Simulation summary

Hf2PdH2 (space group I4/mmm), neutral H vacancy, 25-atom cell, from the pure elements by r2SCAN meta-GGA → formation energy E_f 0.69 eV
Ba2NiN2 (space group I4/mmm, No. 139), (001) surface plane, 18.9 Å thick layer by r2SCAN+rVV10 → E_vac − E_VBM 1.63 eV
Nb2W2SeTe7 (space group P3m1, No. 156), Bi_Te center (site 6 of 7), 1/21 substitution by DFT-LDA → density of states within about 0.4 eV of the Fermi energy 0.510 states/eV per atom
TaWMoP3 (space group Pmm2, No. 25), W_Ta (q = 0) center (site 1 of 2), 48 atoms per supercell by DFT (PBEsol) → density of states within about 0.4 eV of the Fermi energy 0.376 states/eV per atom
Cd5ZnS5Te (space group P3m1, No. 156), Hg_Cd center (site 3 of 5), 1/20 substitution by HSE06 hybrid DFT → calculated largest energy gap near the Fermi level 0.547 eV, calculated occupied-unoccupied gap 0.547 eV
Ga8Sn (space group I4/mmm, No. 139) by rVV10 → density of states within about 0.2 eV of the Fermi energy 0.383 states/eV per atom
Ti4In2C (space group I4_1/amd, No. 141), (001) surface plane, 6.4 Å thick layer by PET-OMat-S (machine-learned potential) → surface formation energy 0.94 J m⁻²
Co5Al6 (space group C2/m, No. 12) by HSE06 hybrid DFT → density of states within about 0.4 eV of the Fermi energy 0.253 states/eV per atom
Hf2Rh (space group Fd-3m, No. 227), Ti_Hf center (6-fold site), 1/16 substitution by HSE12s → density of states within about 0.4 eV of the Fermi energy 0.665 states/eV per atom
BeCd3Te4 (space group P-43m) by WC → calculated largest energy gap near the Fermi level 1.086 eV, calculated occupied-unoccupied gap 1.086 eV
Hf2ZrS4Te2 (space group P-3m1), neutral Te vacancy, 36-atom cell by MS-PBEl → density of states within about 0.4 eV of the Fermi energy 0.297 states/eV per atom
WRh5 (space group P-62m, No. 189), (10-10) surface plane, 8.1 Å thick layer by MACE-MPA-0 (machine-learned potential) → surface formation energy 2.54 J m⁻²
MgV2O2F8, Va_V (q = 0) center in a sheet, 26 atoms per supercell by r2SCAN meta-GGA → thickness between the outermost atoms 6.242 Å, largest displacement of a host atom 1.589 Å
Cu5AuSn2 (space group Amm2, No. 38) by DFT (PBEsol) → density of states within about 0.4 eV of the Fermi energy 0.268 states/eV per atom
Ga5AlP6 (space group Pmm2, No. 25), Si_P center (site 1 of 4), 1/12 substitution by SOGGA11 → substitution energy 2.06 eV
CuSn2GaO4 (space group C2/m, No. 12) by r2SCAN meta-GGA → cell volume per atom 14.0 Å3/atom
ordered Hf0.25Zr0.75Se2 (space group R-3m, No. 166) by r2SCAN+D3(BJ) → cell volume per atom 26.1 Å3/atom
In2Al3As3Sb2 (space group Imm2, No. 44) by BEEF-vdW → calculated largest energy gap near the Fermi level 0.424 eV, calculated occupied-unoccupied gap 0.424 eV
HfNiP (space group Pnma, No. 62), (010) surface plane, 7.3 Å thick layer by HSE06 hybrid DFT → work function φ 4.05 eV
Cu2InGaTe4 (space group I-42m, No. 121), Si_Ga center, 1/4 substitution by PET-MAD-S 1.6 (machine-learned potential) → substitution energy 1.48 eV
MnAl4 (space group I4/m, No. 87), (110) surface plane, 8.8 Å thick layer by DFT (PBEsol) → average nearest-neighbor distance 2.629 Å, z_max − z_min of the slab's atomic positions 7.742 Å, minimum interatomic distance 2.616 Å
Hf2SnS5Te (space group P3m1, No. 156) by r2SCAN+D3(BJ) → density of states within about 0.4 eV of the Fermi energy 0.126 states/eV per atom
Pt2AgGa (space group P4/mmm, No. 123), Si_Ga center, 1/8 substitution by PET-MAD-S 1.6 (machine-learned potential) → substitution energy 0.16 eV
Rb2LiCrBr6 (space group P-3m1, No. 164), Na_Rb center, 1/6 substitution by r2SCAN+rVV10 → net μ_spin per cell 9 μ_B, largest atomic spin magnetic moment 2.941 μ_B
murdochite-type Mg6MnO8 by DFT-LDA → calculated largest energy gap near the Fermi level 1.817 eV, calculated occupied-unoccupied gap 1.817 eV
YIr4Ga6 (space group I-42m, No. 121), (001) surface plane, 9.2 Å thick layer by MS0 → work function φ 4.69 eV
LaZnPO (space group P4/nmm, No. 129), (100) surface plane, 10.0 Å thick layer by r2SCAN meta-GGA → calculated Eg 1.22 eV; vs expt.: bulk LaZnPO (P4/nmm): band gap 1.5 eV (approximate)
Nb4InB2P (space group P-6m2, No. 187), (11-20) surface plane, 8.2 Å thick layer by r2SCAN meta-GGA → density of states within about 0.2 eV of the Fermi energy 0.441 states/eV per atom
InAl2As3 (space group Pmn21), (100) surface, 4.1 Å film by HSE06 hybrid DFT → E_vac − E_VBM 5.96 eV
Ti3TaAl2N2 (space group P3m1, No. 156), Ta_Ti (q = 0) center (site 2 of 3), 32 atoms per supercell by DFT (PBEsol) → density of states within about 0.4 eV of the Fermi energy 0.404 states/eV per atom
MgIrRhAl (space group F-43m, No. 216), Va_Al (q = 0) center, vs. pure elements, 32 atoms/cell by r2SCAN meta-GGA → formation energy E_f 5.52 eV
Y4ZnGa3 (space group Imm2, No. 44), (010) surface plane, 10.7 Å thick layer by DFT (PBEsol) → surface formation energy 1.38 J m⁻²